| crystal | symmetry | case | method | remark | result |
|---|---|---|---|---|---|
| ZrHfO₄ | #7 | lanthanum atom occupying a hafnium lattice site (LaHf), polar orthorhombic phase, Hf and Zr in alternate (001) planes, charge 0, spin 1/2, about C1 symmetry, nucleus: O with 2 Hf at 2.13 to 2.20 Å, 1 Zr at 2.27 Å and 1 O at 2.28 Å, with the most spin | r2SCAN on HSE06 geometries | a lower, rearranged state exists; the defect's images may have set the spin's place; in a test radical the isotropic part was over 25% off the all-electron value | isotropic ¹⁷O hyperfine coupling a -81.4 MHz; axial ¹⁷O hyperfine coupling b (A∥ = a + 2b) -82.0 MHz |
| (111)-oriented silicon in which every top surface atom carries one Br atom | - | etch step (*Si)3SiBr + HF(g) → (*Si)3SiF + HBr(g) (HF replacing Br), computational cell spanning 1.15 nm² in the surface plane | HSE06-D3(BJ)//r2SCAN+rVV10 with a ωB97M-V cluster correction | r2SCAN+rVV10 missed its lab check on barriers; a higher saddle may lie on the way | activation barrier (from the adsorbed state) 1.89 eV; transition-state energy (relative to the separated reactants) 1.72 eV; reverse barrier (from the adsorbed products) 2.07 eV |
| amorphous SiO₂ with a surface OH density of 4.1 nm⁻² | - | band of the Si-O stretch of OH bonded to Si (mixed with the motion of the slab's own bonds; symmetric Si-O stretch of OH bonded to Si; 4 modes per cell) at the reacting site before the step O-H* + HfCl4 → O-HfCl3* + HCl, cell covering 1.5 square nanometres | GGA-PBEsol | not checked against measurements; one small patch, and a learned potential made the glass; rough, from few k-points | infrared intensity (per cell, summed over both in-plane directions) 560 km/mol |
| the aqueous cleavage of the Si-H bond of Si(GeH3)F2-H (a cluster model of SiGe) by water | - | 3 further explicit waters, in pure water, an alternative to the lowest path found, associative path | DLPNO-CCSD(T)/CBS//B3LYP-D4 plus ωB97M-V/SMD solvation | this method missed its lab check; rough, as a constrained structure stands in for a saddle | Gibbs energy barrier at 25 °C (largest rise from the reactants or any minimum reached first) 83.5 kJ/mol |
| Si₂ON₂ | #36 | selenium atom occupying an oxygen lattice site (SeO), under the most favourable growth conditions for the dopant, Δμ_Se = -0.77 eV and Δμ_O = -4.66 eV relative to the elemental phases | r2SCAN with HSE06 band edges | not converged with the cell's size; not checked against measurements | formation energy with Fermi level at valence band top (charge +1) 0.31 eV; formation energy with Fermi level at valence band top (charge 0) 1.13 eV; formation energy with Fermi level in mid gap 1.13 eV |
| IrAl₃ | #194 | - | RPBE | not checked against measurements; the lattice has imaginary phonons at 295 K in one or more functionals | ballistic conductance per area (across the (0001) plane) 0.385 ×10¹⁵ S/m²; ballistic conductance per area (across the (10-10) plane) 0.257 ×10¹⁵ S/m²; ballistic conductance per area (across the (11-20) plane) 0.262 ×10¹⁵ S/m²; ballistic conductance per area (across the (10-11) plane) 0.291 ×10¹⁵ S/m²; ballistic conductance per area (mean over all planes) 0.305 ×10¹⁵ S/m² |
| InGaZnO₄ in a low-density amorphous state at 5.53 g/cm³ | - | O atom (bonded to 2 Ga and 1 Zn; 3.38 Å from the defect) at an O vacancy holding one H (charge +1; as H on metal; the missing O was bonded to 1 Ga and 3 Zn; nearest metals Ga at 1.9 Å, Zn at 2.1 Å, Zn at 2.7 Å, Zn at 3.3 Å and Zn at 3.4 Å) | r²SCAN | such values missed their lab check; a learned potential made the glass | quadrupole coupling C_Q of ¹⁷O 5.36 MHz; field-gradient asymmetry η 0.16 |
| bare Ru(0001) surface | - | C atom (bonded to 3 H and C) of intact adsorbed butanal, areal coverage of 0.99 per square nanometer | RPBE ΔSCF on r2SCAN+rVV10 geometries | not checked against measurements; the hole is probably overscreened in this small cell; a charge-transfer final state, so the main line may lie higher | core-level C 1s binding-energy shift (relative to C bonded to 3 H and C in gaseous butanal, after adding the adsorbate-free surface's work function) -0.90 eV |
| gaseous GaH(OiPr)⁻ | - | singlet, anion of: hydrido(isopropoxo)gallium | ωB97X-D3(BJ) | - | Ga-H distance (center to ligand) 1.744 Å; Ga-O distance 1.911 Å; H-Ga-O angle 94 degrees |
| H/Si(001)-(2×1) with one subsurface C atom under the active site | - | reaction Si3H8(g) + H* → SiH3* + Si2H6(g) (exchange with a surface group; the molecule's Si atom gives one of its own H atoms to the leaving group, and takes the surface's) at a surface Si atom, cell cross-section 2.36 nm² parallel to the surface | ωB97M-V//r2SCAN+rVV10 | not checked against measurements; a lower path may exist; the saddle covers only part of the step | activation barrier (from the adsorbed state) 1.98 eV; transition-state energy (relative to the separated reactants) 1.38 eV; reverse barrier (from the adsorbed products) 1.89 eV; overall barrier (largest rise from any state to a later one, desorption included) 1.98 eV |
| amorphous In-Ga-Zn-O (In:Ga:Zn = 5:1:6) | - | Zn atom (neighbours O at 1.90, 1.93, 2.06 and 2.33 Å; H at 1.99 Å; nearest metal Zn at 2.89 Å; 1.99 Å from the defect) at interstitial H (charge 0; as H on metal; nearest metals Zn at 1.7 Å, Zn at 2.0 Å, Zn at 2.5 Å, In at 2.6 Å and Zn at 3.0 Å) | LAK on r2SCAN geometries | a learned potential made the glass; the structure isn't a minimum in HSE06; this form is never the stable one in HSE06 | net s spin on the atom (in its PAW sphere) -0.005 electrons; net p spin on the atom (in its PAW sphere) 0.003 electrons; net d spin on the atom (in its PAW sphere) 0.026 electrons |
| amorphous In-Ga-Zn-O (In:Ga:Zn = 3:1:1) | - | In atom (bonded to 6 O; 3.16 Å from the defect) at an O vacancy holding one H (charge +1; as H on metal; the missing O was bonded to 2 In and 1 Ga; nearest metals Ga at 1.6 Å, In at 2.2 Å, In at 2.6 Å, In at 3.2 Å and In at 3.6 Å) | LAK on r2SCAN geometries | such values missed their lab check, which had only other elements; a learned potential made the glass | quadrupole coupling C_Q of ¹¹⁵In 150 MHz |
| gas-phase dissociative electron attachment e⁻ + MeSH → CH2SH⁻ + H | - | parent molecule: methanethiol | r2SCAN-D4//ωB97X-D3(BJ) | not checked against measurements | thermochemical threshold energy at 0 K 3.39 eV |
| single Au atom on freestanding monolayer 1H-WSe₂ with a V_W defect | - | at its most stable site | r2SCAN+rVV10 | - | height above the sheet's mid-plane 0.10 Å; Bader charge of Au 0.06 e; Hirshfeld moment of Au 0.15 μB; net spin moment 3 μB; shortest Au-Se distance 2.47 Å; shortest Au-W distance 2.93 Å |
| wurtzite AlN alloyed with Zn and Mo at 12.5% and 4.17% of the cation sites, respectively | - | fully relaxed Al₄₀Zn₆Mo₂N₄₈ supercell, one special quasi-random structure | GGA-PBEsol | the same calculation in r2SCAN+rVV10 missed its lab check; the gap is narrow, which makes responses unsure | optical permittivity perpendicular to c 5.53; optical permittivity along c 6.13 |
| gaseous HOCHCH2OH | - | - | ωB97M-V//ωB97X-D3(BJ) | not checked against measurements | adiabatic ionization energy 6.56 eV |